Formula, Symmetry, Case, Theory, Remark, Result, expt.
SrF2(110)/Pb2ZrTiO6(100) [perovskite (110)] junction, -, -, r2SCAN+rVV10, -, shortest distance across the interface 2.17 angstrom, -
In(110)/BeS(110) junction, -, -, r2SCAN+rVV10, this method failed a lab check: work of separation, work of separation (WoS) 0.287 J/m², -
CaF2(111)/hexagonal MoTe2(0001), -, -, r2SCAN+rVV10 with HSE06 band edges, -, valence band discontinuity ΔEv (positive if higher in CaF2) -4.12 eV; conduction band discontinuity ΔEc (positive if higher in CaF2) 4.16 eV, -
La2Zr2O7(110)/cubic LaAlO3(110), -, -, r2SCAN+rVV10 with HSE06 band edges, -, valence band discontinuity ΔEv (positive if higher in La2Zr2O7) 0.197 eV; conduction band discontinuity ΔEc (positive if higher in La2Zr2O7) 0.876 eV, -
c-BN(110)/tetragonal GeO2(110), -, -, r2SCAN+rVV10 with HSE06 band edges, -, valence band discontinuity ΔEv (positive if higher in BN) 2.35 eV; conduction band discontinuity ΔEc (positive if higher in BN) 4.39 eV, -
W(110) coating on polar orthorhombic hafnia-structured ZrO2(100), -, -, r2SCAN+rVV10, -, equilibrium interfacial distance d0 1.45 angstrom, -
ZrGe2/CdSe(0001), -, -, r2SCAN meta-GGA, -, interface energy -0.675 J/m², -
YRu2Si2, I4/mmm, -, r2SCAN meta-GGA, -, K0 160 GPa, -
Fm-3m CaF2(111) on P63/mmc GaSe(0001), -, -, r2SCAN+rVV10, -, work of separation (WoS) 0.311 J/m²; shortest distance across the interface 3.36 angstrom; interface dipole 0.361 eV, -
"Cu3Sn(001)/Be2C(111) junction, coincidence cell 2", -, -, r2SCAN+rVV10, this method failed a lab check: work of separation, work of separation (WoS) 0.712 J/m², -
GaGeTe(0001)/Dy2O2Te(102), -, -, r2SCAN+rVV10 with HSE06 band edges, 4f levels left out, valence band discontinuity ΔEv (positive if higher in GaGeTe) -0.330 eV; conduction band discontinuity ΔEc (positive if higher in GaGeTe) -1.19 eV, -
ZnO(10-10)/ScTaO4(010) junction, -, -, r2SCAN+rVV10, -, work of separation (WoS) 1.88 J/m²; shortest distance across the interface 1.98 angstrom; interface dipole 0.149 eV, -
"NiSi2(110) contact on c-BN(100), coincidence cell 2", -, -, r2SCAN+rVV10 with HSE06 band edges, this method failed a lab check: a barrier's change between two metals on one substrate, n-type SBH 3.60 eV; p-type SBH 2.19 eV, -
β-Ga1.5In0.5O3–β-Ga1.75Al0.25O3 heterointerface (substrate: β-In0.25Ga1.75O3(010)), -, -, a dielectric-dependent hybrid + SOC, -, conduction band discontinuity ΔEc (positive if higher in β-Ga1.75Al0.25O3) 0.629 eV; calculated Eg(β-Ga1.5In0.5O3) 4.45 eV; calculated Eg(β-Ga1.75Al0.25O3) 5.05 eV, -
NbC(100)/Sr(0001) junction, -, -, r2SCAN+rVV10, -, work of separation (WoS) 1.39 J/m²; shortest distance across the interface 2.79 angstrom; contact potential difference 0.796 eV, -
"TaAs(103) contact on cubic ZnS(110), coincidence cell 2", -, -, r2SCAN+rVV10 with HSE06 band edges, this method failed a lab check: a barrier's change between two metals on one substrate, n-type SBH 1.48 eV; p-type SBH 1.92 eV, -
weberite Ca2Sb2O7, -, partner: Ag(111), r2SCAN meta-GGA, -, work of adhesion at the interface with Ag(111) calculated with the r2SCAN functional 0.73 J/m², -
Ta2Si, P-62m, -, r2SCAN meta-GGA, -, crystal density 13.34 g/cm³; energy above the convex hull of competing phases 142 meV per atom; atomization energy per atom 7.33 eV/atom; electronic DOS g(EF) 0.96 per eV per atom, "Ta2Si (C16, I4/mcm): density 13.5 g/cm³ (calculated from lattice constants)"
rhombohedral Al2O3(01-12)/CdTe(110) junction, -, -, r2SCAN+rVV10, -, work of separation (WoS) 0.551 J/m²; shortest distance across the interface 2.35 angstrom; interface dipole -0.342 eV, -
Mo3Ge/Si(001), -, -, r2SCAN meta-GGA, -, interface energy 1.39 J/m², -
"NbP(103)/CaS(100) junction, coincidence cell 2", -, -, r2SCAN+rVV10, this method failed a lab check: work of separation, work of separation (WoS) 0.566 J/m², -
Bi2Te3(0001)/ZnGeO3(0001) junction, -, -, r2SCAN+rVV10, -, work of separation (WoS) 0.432 J/m²; shortest distance across the interface 2.95 angstrom; interface dipole -0.534 eV, -
ilmenite-type CaSnO3(01-12)/Si(110) junction, -, -, r2SCAN+rVV10, -, work of separation (WoS) 1.85 J/m²; shortest distance across the interface 1.62 angstrom; interface dipole -2.12 eV, -
Fm-3m RbF(100) on P4/nmm BaHfN2(001), -, -, r2SCAN+rVV10 with HSE06 band edges, -, valence band discontinuity ΔEv (positive if higher in RbF) -5.64 eV; conduction band discontinuity ΔEc (positive if higher in RbF) -0.0452 eV, -
SnCa4Sb3, P3m1, -, r2SCAN meta-GGA, -, rigidity modulus 16 GPa; Young's modulus 42 GPa, -
MoP(10-10)/Rh(111) junction, -, -, r2SCAN+rVV10, -, work of separation (WoS) 4.64 J/m²; shortest distance across the interface 2.24 angstrom; contact potential difference 0.220 eV, -
"KMgF3(110)/AlInP2(100) [zincblende (110)] junction, coincidence cell 2", -, -, r2SCAN+rVV10, -, work of separation (WoS) 1.24 J/m²; shortest distance across the interface 1.82 angstrom; interface dipole -1.47 eV, -
Ga0.5In0.5As–Al0.25In0.75P heterointerface (substrate: In0.375Ga0.625As(001)), -, -, HSE06 + SOC, -, conduction band discontinuity ΔEc (positive if higher in Al0.25In0.75P) 0.596 eV; valence band discontinuity ΔEv (positive if higher in Ga0.5In0.5As) 0.598 eV; calculated Eg(In0.5Ga0.5As) 0.708 eV; calculated Eg(In0.75Al0.25P) 1.90 eV, -
CuBr(110)/Cu2GeSe3(010) junction, -, -, r2SCAN+rVV10, -, work of separation (WoS) 0.630 J/m²; shortest distance across the interface 2.30 angstrom; interface dipole -0.0712 eV, -
Pd3Te2(010)/NaCl(100) junction, -, -, r2SCAN+rVV10, this method failed a lab check: work of separation, work of separation (WoS) 0.488 J/m², -
WN(0001) contact on K2Te(111), -, -, r2SCAN+rVV10 with HSE06 band edges, this method failed a lab check: a barrier's change between two metals on one substrate, n-type SBH 2.47 eV; p-type SBH 0.315 eV, -
"cubic C(110)/c-BN(100) junction, coincidence cell 2", -, -, r2SCAN+rVV10, -, shortest distance across the interface 1.41 angstrom, -